Calculated properties

formula; method; minimum interfacial distance [Å]; dipole-induced potential shift at the interface [eV]
P4/nmm HfSiS(001) on Pnma ThS2(001); r2SCAN+rVV10; 2.91; 0.02